Calculated properties

## MnScTiO5 (space group P-1, no. 2)
r²SCAN+U results
formation energy per atom: -3.10 eV atom⁻¹